First-principles data

[RPBE//rev-vdW-DF2] TiCl₄ on the mixed nitrogen/titanium-terminated TiN (100) surface (remark: the same calculation in rev-vdW-DF2 missed its lab check): E_ad (negative = bound) = -2.08 eV, formation energy with Ti(s), HCl(g) and H₂(g) as reference states = -6.75 eV
[RPA+rSE@PBEsol//r2SCAN+rVV10] HCl/β-Si₃N₄(0001) with 6.0 OH and 6.0 NH per nm², coverage 0.67 per nm², intact (remark: not checked against measurements; the surface is metastable, as it has a lower form): energy of adsorption, negative when adsorption is favorable = -0.26 eV
[RPBE-D3//r2SCAN+rVV10] GaCl₃/monolayer MoS₂, freestanding, coverage 0.72 per nm², intact (remark: not checked against measurements; counts from the monomer, though the vapour can be largely dimers): energy of adsorption, negative when adsorption is favorable = -0.69 eV
[rev-vdW-DF2] CH₃ adsorbed on O-precovered Ru(0001) with 13.8 O atoms per nm², 1.02 nm² cell (remark: this method missed its lab check on clean surfaces): E_ad (negative = bound) = -1.10 eV, weakening of adsorption relative to the clean surface (positive if weaker) = 1.39 eV
[RPBE-D3//r2SCAN+rVV10] HNEtMe adsorbed on α-cristobalite SiO2(101) with 4.9 single silanols per nm², coverage 0.61 per nm², intact (remark: the same calculation in r2SCAN+rVV10 missed its lab check; at best metastable, as a reacted form is lower in r2SCAN+rVV10): energy of adsorption, negative when adsorption is favorable = -0.94 eV
[RPBE-D3//r2SCAN+rVV10] benzotriazole adsorbed on bare anatase TiO2(101), coverage 0.86 per nm², intact: energy of adsorption, negative when adsorption is favorable = -1.18 eV
[rev-vdW-DF2] Ti(OtBu)4 adsorbed on bare Cu(111), coverage 0.67 per nm², intact (remark: the same calculation in r2SCAN+rVV10 missed its lab check): energy of adsorption, negative when adsorption is favorable = -0.87 eV
[RPBE//rev-vdW-DF2] SiH₂F₂ on Si-terminated TaSi₂(101̄2) (remark: the same calculation in rev-vdW-DF2 missed its lab check): E_ad (negative = bound) = -0.13 eV, formation energy relative to HF(g), SiH₄(g) and H₂(g) = -2.34 eV
[optB88-vdW//rev-vdW-DF2] AlCl₃ adsorbed on the W(110) surface (remark: the same calculation in rev-vdW-DF2 missed its lab check; some starts fell apart, so it may be short-lived): E_ad (negative = bound) = -2.43 eV, formation energy with Al(s), HCl(g) and H₂(g) as reference states = -5.71 eV
[RPBE-D3//r2SCAN+rVV10] MoOCl4 adsorbed on bare Si(100), with buckled dimers (p(2×2)), coverage 0.85 per nm², intact (remark: the same calculation in r2SCAN+rVV10 missed its lab check; partly dissociated, with a bond stretched by over 18%; at best metastable, as a reacted form is lower in r2SCAN+rVV10): energy of adsorption, negative when adsorption is favorable = -3.45 eV
[ωB97M-V//r2SCAN+rVV10] O2 adsorbed on bare monoclinic HfO2(001), coverage 0.95 per nm², intact (remark: not checked against measurements; the surface is metastable, as it has a lower form): energy of adsorption, negative when adsorption is favorable = -0.41 eV
[r2SCAN+rVV10] atomic N adsorbed on bare cubic TaN(100), distorted, coverage 0.65 per nm² (remark: this method missed its lab check; the thin slab distorts; the surface is metastable, as it has a lower form; a bond of the surface opens): energy of adsorption, negative when adsorption is favorable = -5.01 eV, binding energy relative to ½ N₂ (negative = more stable than ½ N₂) = -0.22 eV